We ran r²SCAN on ScTi14Re5OsB18 [Amm2] and found that its bulk modulus K is 256 GPa.